Computed values

With BEEF-vdW, we obtain for the (10-10) rhombohedral Tl2MnGeCl6 surface in R-3 (8.3 Å film) (remark: not the ground state; doubtful: it includes the strain energy of another functional's geometry) a surface energy of 0.1 J/m².
With HSE06, we obtain for the point defect Ge_Zn in rock salt zinc oxide in Fm-3m (1 in 16) a calculated gap between filled and empty levels of 1.059 eV.
With HSE06, we obtain for tetragonal Sc5PtIn4 in P4/mmm a calculated band gap of 0.0 eV.
With SevenNet-l3i5 (machine-learned potential), we obtain for W4ReMo3Sn4 in Amm2 a shear modulus (Hill average) of 38.21 GPa, a Young's modulus (Hill average) of 104.0 GPa, a highest zone-centre vibration of the computed cell of 207.2 cm⁻¹, an energy of mixing from WMoSn and WReSn in the I4/mmm structure of 26.34 meV/atom, a Poisson's ratio (Hill average) of 0.361 and a longitudinal speed of sound in a polycrystal of 3.815 km/s.
Calculations on Rh substituting for Mg in MgO2 in Pa-3 (1 in 8) with MACE-MPA-0 (machine-learned potential) yield a substitution energy of 3.4 eV.
Calculations on the (11-20) hexagonal ordered Hf0.5Ti0.5N surface in P6_3/mmc (6.1 Å film) with r2SCAN+SOC yield a density of states within about 0.2 eV of the Fermi level of 0.308 states/eV per atom.
Calculations on the point defect Br_S in tetragonal MgCd2HgS4 in I-42m (1 in 16) with PET-OMat-S (machine-learned potential) yield a substitution energy of -0.1 eV.
With HSE06, we obtain for the (100) tetragonal TiIn3 surface in I4/mmm (8.3 Å film) a work function of 4.3 eV.
With HSE06, we obtain for tetragonal Co11Pb3Si2 in P4/mmm a calculated band gap of 0.0 eV.
With SCAN+rVV10, we obtain for the (100) tetragonal ordered AlP0.8Sb0.2 surface in I-4 (13.3 Å film) an electron affinity of 4.4 eV.
With HISS, we obtain for the (100) tetragonal Nb8Ni surface in I4/mmm (4.8 Å film) a work function of 3.7 eV.
Calculations on a film, in (110) orientation, of HfPd2In (about 10 Å thick, with Sn for the outermost In) with r2SCAN yield a density of states within about 0.2 eV of the Fermi level of 0.486 states/eV per atom.
Calculations on the (010) surface of CaNbBi2O8 in Cmmm (7.1 Å film) with mTASK yield a density of states within about 0.2 eV of the Fermi level of 0.172 states/eV per atom.
Calculations on Co substituting for Ag (next to 7 Ag and 3 Te) in RbAg3Te2 in P-1 (1 in 18) with TM yield a net spin moment of the cell of 2 μB and a largest spin moment on one atom of 1.769 μB.
Calculations on Cl substituting for S (site 2 of 7) in W3MoS7Te in P3m1 (1 in 28) with HSE06+D3(BJ) (remark: doubtful) yield a net spin moment of the cell of 1 μB.
Calculations on a film, in (101) orientation, of NbRh (about 11 Å thick, with V for the outermost Nb) with N12 (remark: doubtful: the cells may differ in a second way, such as a distortion that only some of them made, so their differences needn't come from the stated change) yield a work function of 4.1 eV.